Task: estimate the r2SCAN+rVV10 result for tetragonal Pd4Se (001)/fcc Cu (110), fit 3.
Answer: W_sep 3.68 J m-2, smallest cross-interface atomic separation 2.41 Å and contact potential difference V_CPD 0.243 eV